Calculated properties

Ta2AlC (P63/mmc), gold at the tantalum position / PBEsol on r²SCAN geometries (remark: not checked against measurements) / solution energy (against bulk Au and bulk Ta) 2.88 eV
Ta4N3 (I4/mmm), niobium interstitial defect, defect rock salt, vacancies ordered / PBEsol on r²SCAN geometries (remark: not checked against measurements) / solution energy (against bulk Nb) 8.76 eV
an extra W atom in porous organosilicate glass (SiCOH) with two methyl groups to three Si, charge 0, mean over cells' lowest sites / HSE06 on r²SCAN geometries (remark: not checked against measurements; the glass is a bond-switching model) / solution energy (against a free W atom) -2.31 eV
zirconium monocarbide (Fm-3m), iron at the zirconium position, element-rich limits at μi = μi(pure element) or where a vacancy formation energy reaches zero, other compounds neglected / PBEsol on r²SCAN geometries (remark: not checked against measurements) / solution energy (Zr-rich, Fe from bulk Fe) 4.10 eV / solution energy (C-rich, Fe from bulk Fe) 3.13 eV
Ni3Si (Pm-3m), P trapped at a vacancy of Ni, P next to 11 Ni and 1 Si, one Si atom moved from its own site to a site of Ni, including the vacancy's formation, P taken from P2 gas, removed Ni referred to the pure element / r²SCAN+rVV10 on rescaled r²SCAN geometries (remark: not checked against measurements) / solution energy (without zero-point energy) -0.74 eV / solution energy (with zero-point energy from r2SCAN) -0.73 eV
titanium disilicide (Cmcm), lanthanum at the silicon position, most stable of the symmetry-inequivalent sites / optB86b-vdW on r²SCAN geometries (remark: not checked against measurements) / solution energy (against bulk La and bulk Si) 3.59 eV
MoC (P-6m2), interstitial Ni / optB86b-vdW on r²SCAN geometries (remark: not checked against measurements) / solution energy (against bulk Ni) 4.96 eV
niobium disilicide (P6222), cadmium at the silicon position, element-rich limits at μi = μi(pure element) or where a vacancy formation energy reaches zero, other compounds neglected / r²SCAN (remark: not checked against measurements) / solution energy (Nb-rich, Cd from bulk Cd) 1.37 eV / solution energy (Si-rich, Cd from bulk Cd) 2.18 eV
an extra Ir atom in amorphous La2O3, charge 0, mean over cells' lowest sites / DD-PBE0 on r²SCAN geometries (remark: not checked against measurements; a learned potential made the glass; charge or spin leaves the guest in some cells; the glass settled further in some cells) / solution energy (against a free Ir atom) -4.42 eV
zirconium disilicide (Cmcm), phosphorus interstitial defect, lowest-energy site, P referenced to PH3 with H2 as by-product / RPBE on rescaled r²SCAN geometries (remark: not checked against measurements) / solution energy (without zero-point energy) 3.04 eV / solution energy (with zero-point energy from r2SCAN) 2.86 eV
TiSi2O6 in the amorphous state, one Cl2 molecule, most stable site in a single supercell, center 2.89 Å from the nearest unperturbed host atom, shortest guest–host distance d(Cl–O) = 2.83 Å / rev-vdW-DF2 on r²SCAN+rVV10 geometries (remark: not checked against measurements; a learned potential made the glass; for the intact gas, which may also react with the glass) / solution energy (from the free gas, negative if bound) -0.51 eV
Ru2Al3 (I4/mmm), tantalum at the aluminum position, most stable of the symmetry-inequivalent sites / PBEsol on r²SCAN geometries (remark: not checked against measurements) / solution energy (against bulk Ta and bulk Al) -0.17 eV
purple gold (Fm-3m), nickel at the gold position / RPBE on r²SCAN geometries (remark: not checked against measurements) / solution energy (against bulk Ni and bulk Au) -0.19 eV
trimolybdenum silicide (Pm-3n), cobalt at the silicon position, element-rich limits at μi = μi(pure element) or where a vacancy formation energy reaches zero, other compounds neglected / optB86b-vdW on r²SCAN geometries (remark: not checked against measurements) / solution energy (Mo-rich, Co from bulk Co) 0.19 eV / solution energy (Si-rich, Co from bulk Co) 1.42 eV
ruthenium monosilicide (Pm-3m), lanthanum at the ruthenium position, element-rich limits at μi = μi(pure element) or where a vacancy formation energy reaches zero, other compounds neglected / RPBE on r²SCAN geometries (remark: not checked against measurements) / solution energy (Ru-rich, La from bulk La) 4.77 eV / solution energy (Si-rich, La from bulk La) 4.30 eV
an extra Al atom in amorphous NbN, relaxed from the largest voids, mean over sites / RPBE on r²SCAN geometries (remark: not checked against measurements; a learned potential made the glass; an estimate, as the glass settled further at some sites; the glass settled further at some sites) / solution energy (against bulk Al) 0.14 eV
additional gallium atom in the amorphous Al3O3N matrix, charge state q = +3, electron chemical potential at midgap, average over the cells' most stable sites / PBEsol on r²SCAN geometries (remark: not checked against measurements; a learned potential made the glass) / solution energy (against bulk Ga) 1.72 eV / solution energy (against a free Ga atom) -1.34 eV
one Sr interstitial in porous carbon-doped oxide (SiCOH) with a methyl-to-Si ratio of 2/3, charge state q = +1, electron chemical potential at midgap, average over the cells' most stable sites / DD-PBE0 on r²SCAN geometries (remark: not checked against measurements; the glass is a bond-switching model) / solution energy (against a free Sr atom) -2.63 eV
an extra Co atom in hydrogenated amorphous carbon (a-C:H) with 36% H, charge -1, Fermi level at mid-gap, mean over cells' lowest sites / r²SCAN+rVV10 on r²SCAN geometries (remark: not checked against measurements; the glass is a bond-switching model; charge or spin leaves the guest in some cells; the glass settled further in some cells) / solution energy (against bulk Co) 2.20 eV / solution energy (against a free Co atom) -2.70 eV
Mo2C (Pbcn), Y on Mo's site / PBEsol on r²SCAN geometries (remark: not checked against measurements) / solution energy (against bulk Y and bulk Mo) 0.71 eV
an extra Zn atom in amorphous Ga2O3, charge +2, Fermi level at mid-gap, mean over cells' lowest sites / r²SCAN (remark: not checked against measurements; a learned potential made the glass) / solution energy (against bulk Zn) -2.32 eV / solution energy (against a free Zn atom) -3.79 eV
tungsten semicarbide (P-31m), germanium at the tungsten position / PBEsol on r²SCAN geometries (remark: not checked against measurements) / solution energy (against bulk Ge and bulk W) 2.82 eV
additional magnesium atom in the amorphous ZrSiO4 matrix, charge state q = +2, electron chemical potential at midgap, average over the cells' most stable sites / DD-PBE0 on r²SCAN geometries (remark: not checked against measurements; a learned potential made the glass) / solution energy (against a free Mg atom) -5.68 eV
tantalum diboride (P6/mmm), tin at the tantalum position / PBEsol on r²SCAN geometries (remark: not checked against measurements) / solution energy (against bulk Sn and bulk Ta) 6.76 eV